DFT results

We ran r²SCAN+rVV10//rev-vdW-DF2 on the reaction CH3CH2I* → C2H5* + I* on Mo(110) precovered with 2.3 acac per nm² (1.75 nm² cell, acac: acetylacetonate) (remark: the same calculation in rev-vdW-DF2 missed its lab check on clean surfaces' barriers; the layer has a lower arrangement that the search missed) and found that its activation barrier from the adsorbed reactant is 0.68 eV.
When the reaction Ni(CH2CHCH2)(Cp)* → Ni(cyclo[CCHCHCHCH])(CH2CHCH2)* + H* on Al-terminated NiAl(100) is calculated with RPBE//rev-vdW-DF2, the activation barrier from the adsorbed reactant is 1.18 eV and the energy of the transition state relative to the gas-phase reactant is -0.74 eV.
When HCOOH* → HCO* + OH* on Ir(211) precovered with 12.8 F atoms/nm² (1.09 nm² of surface per periodic cell) is calculated with optB88-vdW//rev-vdW-DF2 (remark: the same calculation in rev-vdW-DF2 missed its lab check on clean surfaces' barriers; the barrier may be too high, as the path starts above the reactants' lowest state; the layer rearranges into a higher form than its reference, and a lower one may exist), the activation barrier from the adsorbed reactant is 1.89 eV, the energy of the transition state relative to the gas-phase reactant is 0.70 eV and the energy of the transition state less that on the clean surface, both relative to the gas is 1.35 eV.
We ran r²SCAN+rVV10//rev-vdW-DF2 on the surface reaction Rh(cyclo[CH2CH2CHCHCH2CHCHCH])_ads → Rh_ads + cyclo[CH2CH2CHCHCH2CHCHCH]_ads on Rh(100) (remark: the same calculation in rev-vdW-DF2 missed its lab check; DFT didn't follow the whole path) and found that its activation barrier from the adsorbed reactant is 0.98 eV.
When CH3NCH2(a) → CH2NCH2(a) + H(a) on the Al-terminated (10-11) face of Ni2Al3 is calculated with optB88-vdW//rev-vdW-DF2 (remark: the same calculation in rev-vdW-DF2 missed its lab check), the activation barrier from the adsorbed reactant is 0.75 eV and the energy of the transition state relative to the gas-phase reactant is -1.84 eV.
When the dissociation of adsorbed SiCl2CH3 into adsorbed SiClCH3 and Cl on the Co/Si-terminated CoSi2(110) surface is calculated with optB88-vdW//rev-vdW-DF2 (remark: the same calculation in rev-vdW-DF2 missed its lab check), the activation barrier from the adsorbed reactant is 0.21 eV.
When the reaction C2H6* → C2H5* + H* on Si-terminated HfSi(210) (axes b < c < a) is calculated with RPBE//rev-vdW-DF2, the activation barrier from the adsorbed reactant is 1.30 eV and the energy of the transition state relative to the gas-phase reactant is 1.37 eV.
We ran r²SCAN+rVV10//rev-vdW-DF2 on the surface step Ni(PF3)4(ads) → Ni(PF3)3(ads) + PF3(ads) on Ni/Si-terminated NiSi(111) with a preadsorbed I coverage of 3.9 nm⁻² (1.54 nm² of surface per periodic cell) (remark: the same calculation in rev-vdW-DF2 missed its lab check on clean surfaces' barriers) and found that its activation barrier from the adsorbed reactant is 1.35 eV and its energy of the transition state relative to the gas-phase reactant is 0.69 eV.
When the reaction Hf(N(CH3)2)(NH2)(Cp)* → Hf(N(CH3)2)Cp(NH)* + H* on Hf/N-terminated HfN(100) is calculated with r²SCAN+rVV10//rev-vdW-DF2 (remark: the same calculation in rev-vdW-DF2 missed its lab check; the barrier may be too low, as DFT didn't follow the whole path), the activation barrier from the adsorbed reactant is 0.81 eV.
We ran rev-vdW-DF2 on adsorbed Ru(acac)2(CO)2 → adsorbed Ru(CH3C(O)CHC(CH2)O)(acac)(CO)2 + adsorbed H on Ru(10-15) pre-covered by CO at 5.9 nm⁻² (1.69 nm² cell, acac: acetylacetonate) (remark: this method missed its lab check on clean surfaces' barriers) and found that its activation barrier from the adsorbed reactant is 0.76 eV.
We ran RPBE//rev-vdW-DF2 on transfer of CH2CHCH from adsorbed Pt(CH2CHCH) to the Pt(111) surface, leaving a Pt adatom and found that its activation barrier from the adsorbed reactant is 0.73 eV.
When SiH4(ad) → SiH3(ad) + H(ad) on Co/Si-terminated CoSi(100) precovered with CO at 3.4 × 10¹⁴ cm⁻² (1.17 nm² of surface per periodic cell) is calculated with r²SCAN+rVV10//rev-vdW-DF2 (remark: the same calculation in rev-vdW-DF2 missed its lab check on clean surfaces' barriers; it may split as it lands; the slab's lower magnetic state isn't used), the activation barrier from the adsorbed reactant is 0.26 eV.
We ran r²SCAN+rVV10//rev-vdW-DF2 on the reaction CH2OH* → CH2* + OH* on Al/Cu-terminated η2-CuAl(001) (axes b < c < a) (remark: the same calculation in rev-vdW-DF2 missed its lab check) and found that its activation barrier from the adsorbed reactant is 0.71 eV.
We ran rev-vdW-DF2 on the reaction CH2C* → CHC* + H* on Mo/Si-terminated tetragonal MoSi2(110) (remark: this method missed its lab check; a much lower path may exist) and found that its activation barrier from the adsorbed reactant is 1.60 eV.
We ran optB88-vdW//rev-vdW-DF2 on the reaction Cu(P(CH3)3)(acac)* → Cu(CH3C(O)CHC(CH2)O)(P(CH3)3)* + H* on Al-terminated θ-CuAl2(001) precovered with 15.9 Al per nm² (1.83 nm² cell, acac: acetylacetonate) (remark: the same calculation in rev-vdW-DF2 missed its lab check on clean surfaces' barriers; an adsorbed state may be short-lived; the surface itself rearranges) and found that its activation barrier from the adsorbed reactant is 1.18 eV.
When surface reaction Si3H8* → SiH3SiH2* + SiH3* over Si-terminated tetragonal WSi2(112) pre-covered by 8.0 Cl atoms per square nanometre (1.24 nm² of surface per periodic cell) is calculated with rev-vdW-DF2 (remark: this method missed its lab check on clean surfaces' barriers; the surface itself rearranges; the layer rearranges into a lower form than its reference; the layer has a lower arrangement that the search missed; counts from the reactant's rearranged layer; the top may be too high, as its layer is in a higher form than the reactant's; may include a further rebuilding of the surface), the activation barrier from the adsorbed reactant is 2.09 eV.
We ran r²SCAN+rVV10//rev-vdW-DF2 on the reaction AlH(Me-amd)* → Al(Me-amd)* + H* on Al/Ru-terminated RuAl(110) (Me-amd: N,N'-dimethylacetamidinate) (remark: the same calculation in rev-vdW-DF2 missed its lab check; the slab's lower magnetic state isn't used; the top lies below the separated reactants or products) and found that its activation barrier from the adsorbed reactant is 0.10 eV.
We ran rev-vdW-DF2 on the reaction SiH3Cl* → SiH3* + Cl* on Si-terminated NiSi2(111) precovered with 5.2 CH2CHCH2 per nm² (1.15 nm² cell) (remark: this method missed its lab check on clean surfaces' barriers; the surface itself rearranges; the layer has a lower arrangement that the search missed; the layer rearranges into a higher form than its reference, and a lower one may exist; the search may have missed a lower arrangement of the layer; only an estimate, as no saddle converged) and found that its activation barrier from the adsorbed reactant is 2.21 eV and its reverse activation barrier from the separately adsorbed products is 2.61 eV.
When the reaction cyclo[C(CH3)(SiCl3)CHCHCHCH]* → cyclo[C(CH3)(SiCl2)CHCHCHCH]* + Cl* on Si-terminated ZrSi2(021) (axes c < a < b) is calculated with optB88-vdW//rev-vdW-DF2 (remark: the same calculation in rev-vdW-DF2 missed its lab check), the activation barrier from the adsorbed reactant is 1.14 eV and the energy of the transition state relative to the gas-phase reactant is -0.03 eV.
We ran rev-vdW-DF2 on the dissociation of adsorbed TiF4 into adsorbed TiF3 and F on the Si/Ti-terminated Ti5Si3(0001) surface (remark: this method missed its lab check; the program warned about an electronic state; the saddle has no imaginary mode on a rigid slab) and found that its activation barrier from the adsorbed reactant is 0.01 eV.
When dissociation of adsorbed Al(C2H5)3I into Al(C2H5)3* and I* on Al-terminated ZrAl3(110) (D0₂₃ structure) is calculated with RPBE//rev-vdW-DF2 (remark: only an estimate, as no saddle converged), the activation barrier from the adsorbed reactant is 0.67 eV.
We ran r²SCAN+rVV10//rev-vdW-DF2 on the reaction cyclo[CH(SiCl3)CHCHCHCH]* → (Cp)* + SiCl3* on Si-terminated Mo5Si3(110) (remark: the same calculation in rev-vdW-DF2 missed its lab check) and found that its activation barrier from the adsorbed reactant is 2.16 eV and its energy of the transition state relative to the gas-phase reactant is 0.33 eV.
We ran rev-vdW-DF2 on the reaction SiH3N(CH3)2* → SiH2N(CH3)2* + H* on Si-terminated Mo3Si(110) precovered with 7.4 Br per nm² (1.35 nm² cell) (remark: this method missed its lab check on clean surfaces' barriers; getting through the layer probably has a higher barrier) and found that its activation barrier from the adsorbed reactant is 0.86 eV and its energy of the transition state relative to the gas-phase reactant is 0.44 eV.